Q: What does PBE give for alpha-germanium?
A: The Vickers hardness (empirical estimate) is 6.733 GPa, the longitudinal speed of sound in a polycrystal is 4.854 km/s, the transverse speed of sound in a polycrystal is 2.971 km/s and the elastic Debye temperature is 339.1 K.
Experimentally, it has a microindentation hardness of 7.8 GPa, a longitudinal speed of sound of 5400 m/s (low frequency), a transverse speed of sound of 3.26 km/s and a Debye temperature of 360 K (3-layer polytype, calorimetric, fitted where Cm = half of 3R).

Q: What does MACE-MPA-0 (machine-learned potential) give for PbGe (F4̄3m) (on the lattice of SnGe)?
A: The bulk modulus is 84 GPa.